Simulation summary

crystal, space group, case, theory, remark, result
Ga4Al2Sb3As3(010), Cm, film thickness 6.3 Å, PET-OMAD-S+D3(BJ) (machine-learned potential), -, E_surf 0.85 J/m2
Cd4SSeTe2, R3m, "neutral S-on-Se antisite, 32-atom cell, from the pure elements", r2SCAN, -, energy of formation 0.02 eV
iridium monosilicide, P213, "Pd replacing Ir, 1 of 16 replaced", r2SCAN, doubtful, energy of substitution 0.16 eV
w-boron nitride, P63mc, "C replacing N, 1 of 18 replaced", PBE, -, energy of substitution 4.18 eV